DFT results

Compound	Symmetry	Case	Theory	Remark	Result
gas-phase ion-pair formation e⁻ + Si(OMe)3(acac) → Si(OMe)3⁺ + acac⁻ + e⁻	-	acac: acetylacetonato	PBE0-D3(BJ)//ωB97X-D3(BJ)	not checked against measurements	thermodynamic threshold (T = 0 K) 7.70 eV
(101) face of alpha-cristobalite SiO₂ carrying 4.9 hydroxyls per square nanometre as single silanols	-	I atom (bonded to In; accepting an H bond from O; one of 3 alike) of intact adsorbed InI3, areal coverage of 0.61 per square nanometer	r2SCAN ΔSCF on r2SCAN+rVV10 geometries	its lab check passed, but had no case like this	binding energy E_b of the iodine 3d5/2 level with respect to the vacuum level of the surface without adsorbates (calibrated to one measured line) 625.51 eV
O vacancy in the vicinity of the a-SiO₂/a-Hf₀.₅Zr₀.₅O₂ interface	-	1.2 Å into the amorphous Hf0.5Zr0.5O2 from interface 1, total charge 0, reaction: the O vacancy + H2 → 2 H on its cations	HSE06 hybrid DFT	one path at one site in one model; may include a change elsewhere in the stack; the start differs between HSE06 and r2SCAN; not checked against measurements	initial-state energy, E_IS, with the lone neutral site and H₂ in the gas phase as the energy zero 0.27 eV
wurtzite-type Al₀.₇₅Sc₀.₂₅N containing 8.33 at.% substitutional arsenic on an anion basis	-	stress-free, one Al₃₆Sc₁₂N₄₄As₄ SQS, homogeneous ferroelectric reversal along the path through the layered-hexagonal nonpolar reference	DFT-LDA	the same calculation in r2SCAN+rVV10 missed its lab check; real films switch at far lower fields	intrinsic coercive field from the maximum slope of the switching path, forward 21.4 MV/cm; intrinsic coercive field from the maximum slope of the switching path, backward 19.9 MV/cm
Cl diffusion along the Σ19 (331)[1-10] symmetric tilt grain boundary in fcc Cu	-	-	DFT (PBEsol)	the same calculation in r2SCAN missed its lab check	E_a along [11̄0], with any defect formation energy included 0.91 eV; E_a along [116̄], with any defect formation energy included 1.15 eV; minimum activation energy over directions, referenced to bulk diffusion -0.69 eV; difference between grain-boundary and bulk activation energies plus segregation energy (lowest-barrier direction) -1.61 eV
diamond-cubic Ge	Fd-3m	Nb on Ge's site, in its lowest form at each charge	DD-r2SCAN	-	defect relaxation volume for q = 0 9.9 Å^3; lowest (most negative or least positive) strain derivative of the formation energy among defect orientations, (001) biaxial tension, q = 0 -72 meV/%; biaxial strain coefficient of the defect formation energy ((001) plane, tensile positive), highest value over all orientations, charge state 0 -34 meV/%; minimum ∂E_form/∂ε over orientations, uniaxial tension along [110] with lateral relaxation, charge state 0 -36 meV/%; maximum ∂E_form/∂ε over orientations, uniaxial tension along [110] with lateral relaxation, charge state 0 -17 meV/%
amorphous In-Zn oxide (In:Zn = 2:1)	-	O atom (neighbours Zn at 1.94 Å (which has 4 O), Zn at 1.95 Å (4 O), Zn at 1.96 Å (4 O), Zn at 1.97 Å (4 O); 2.59 Å from the defect) at an O vacancy holding one H (charge +1; as H on metal; the missing O was bonded to 2 In and 2 Zn; nearest metals Zn at 2.2 Å, Zn at 2.3 Å, In at 2.3 Å, In at 2.6 Å and In at 3.0 Å)	LAK on r2SCAN geometries	such values missed their lab check; a learned potential made the glass	¹⁷O NMR quadrupolar coupling parameter C_Q 0.66 MHz; quadrupole asymmetry parameter η 0.69
the aqueous equilibrium [Sn(NH2OH)(H2O)4]²⁺ + NH2OH ⇌ [Sn(NH2OH)2(H2O)2]²⁺ + 2 H2O	-	ligand, in any protonation state: hydroxylamine	PBE0-D3(BJ)/SMD//B3LYP-D4 with 12 explicit outer waters	the same calculation in ωB97M-V/SMD missed its lab check; the method's mean absolute error on like measurements is 3.3 log units	log K for binding at 25 °C 7.4
a-In–Ga–Zn–O with cation ratio In:Ga:Zn = 10:1:1	-	O atom (bonded to 3 In; 2.76 Å from the defect) at interstitial H (charge +1; as a hydroxyl; nearest metals In at 2.7 Å, In at 2.7 Å, In at 2.7 Å, In at 3.2 Å and In at 3.2 Å)	HSE06 on r2SCAN geometries	such values missed their lab check; a learned potential made the glass; the structure isn't a minimum in HSE06	¹⁷O NMR quadrupolar coupling parameter C_Q 4.79 MHz
Ge (Fd-3m) with Mg on 0.781% of the Ge sites (3.4×10²⁰ cm⁻³)	-	periodic array of neutral dopants, at the undoped r2SCAN lattice	r2SCAN meta-GGA	not checked against measurements	calculated change in E_g due only to the lattice strain from the dopants -0.011 eV
rearranged form of bare monoclinic ZrO2(001), after replacing 11.2 O per nm² by S	-	reaction O(surface) + H2S(g) → S(surface) + H2O(g), 1.07 nm² supercell	HSE06//r2SCAN+rVV10	not checked against measurements; a rebuilt layer, which a real surface needn't reach	avg. reaction energy, zero to current coverage 0.30 eV; mean reaction energy between 8.4 nm⁻² and this coverage 0.50 eV
perovskite SrTiO3 with 6 Ca for Sr and 6 Zr for Ti in 8 formula units	-	one quasi-random cell, stress-free, space group P1, pseudocubic axes a ≤ b ≤ c	DFT-LDA	the same calculation in PBEsol on the r2SCAN+rVV10 structure missed its lab check	optical relative permittivity parallel to a 4.93; high-frequency dielectric constant along b 4.99; high-frequency dielectric constant along c 4.90
adsorbed HBr on bare amorphous Al₂O₃	-	molecular adsorption, coverage 0.90 nm⁻²	HSE06-D3//r2SCAN+rVV10	not checked against measurements; one small patch, and a learned potential made the glass; at best metastable, as a reacted form is lower in r2SCAN+rVV10	adsorption energy, defined as E(adsorbate/surface) − E(surface) − E(free adsorbate) -0.63 eV
amorphous phase of Si₂N₂O	-	reaction Si-N + HCl → Si-Cl + H-N of one molecule with one Si-N bond, representative scissile bond of 1.72 Å, attacked Si center 4-fold coordinated by N, departing N 3-fold by Si, angled 118° and 128° from that bond	PBE0-D3(BJ) on r2SCAN+rVV10 geometries	a learned potential made the glass; the molecule splits at another bond first; the attacked bond doesn't fully break	calculated HOMO–LUMO gap of the product cell at Γ 5.09 eV
intermetallic TiAl₃	I4/mmm	vacancy-mediated potassium diffusion, replacing aluminum, with an aluminum-site vacancy as its partner	RPBE on r2SCAN geometries	the same calculation in r2SCAN missed its lab check	activation energy of diffusion at a fixed vacancy concentration 0.75 eV
oxygen vacancy near the Al₂O₃/Ge(001) interface	-	in a-Al₂O₃ at a distance of 0.4 Å from interface 1, where the upper Ge(001) surface meets Al₂O₃, position coordinated to 1 Al and 2 Ge	HSE06 hybrid DFT	one site in one model; the carrier is trapped on other atoms nearby; its rebonding leaves an atom further out short of a bond; this method missed its lab check	isotropic 73Ge hyperfine splitting constant of the atom bearing the most spin density, in the -1 charge state -138.9 MHz